DFT results

- calcium-intercalated graphite (CaC6): r²SCAN density of states within about 0.2 eV of the Fermi energy 0.192 states/eV per atom
- tetragonal PuIr2Si2 [#129]: r²SCAN (remark: not the ground state) density of states within about 0.2 eV of the Fermi energy 0.726 states/eV per atom, spin polarisation near the Fermi level 33.30 %, maximum local spin moment 4.832 Bohr magnetons
- orthorhombic Pd3Se [#63], (100) facet, d_slab = 3.8 Å: PBEsol density of states within about 0.2 eV of the Fermi energy 0.742 states/eV per atom
- tetragonal La5GaSe4 [#87], (100) facet, d_slab = 19.2 Å: r2SCAN+D4 density of states within about 0.2 eV of the Fermi energy 0.449 states/eV per atom